{"compound": "otherwise H-terminated Si(001)-(2×1) with nonrebonded SB steps", "system": "reaction Si2H6(g) → SiH3* + SiH3* (dissociative adsorption) at two neighbouring atoms of a step's edge (bare Si and bare Si), 4.73 nm² supercell", "method": "rev-vdW-DF2//r2SCAN+rVV10", "remark": "r2SCAN+rVV10 missed its lab check on barriers; a spin crossing wasn't calculated; its electronic state is in doubt", "Ea (relative to the adsorbed state) [eV]": 0.53, "apparent activation energy (TS relative to the separated reactants) [eV]": 0.14, "backward reaction barrier [eV]": 2.57, "overall reaction barrier, maximum energy rise from any state to a subsequent state [eV]": 0.53}
{"compound": "model SiOCH: methylated a-SiO₂, 2.8 Si-CH₃ nm⁻², 1.4 OH nm⁻²", "system": "reaction C5HF6O2* + H* → Hhfac at a full inhibitor layer of hexafluoroacetylacetone (enol) (bound by Hhfac + OH* → C5HO2F6* + H2O; 0.7 per nm²), surface cell area 1.45 nm²", "method": "r2SCAN+rVV10", "remark": "this method missed its lab check on layers' densities and losses; from a constrained structure, not a true saddle; one patch of a glass that a learned potential made; the products lie above the transition state; the saddle may be that of another motion; the slab may have a lower form", "kinetic barrier [eV]": 3.76}